Computed values

| formula | space group | method | result |
|---|---|---|---|
| NaLa2Sb3O11 | Pn-3 | DFT (r2SCAN) | G-modulus 59 GPa; E 152 GPa |
| Cu2PtSi | Pnma | DFT (r2SCAN) | formation energy -0.19 eV per atom |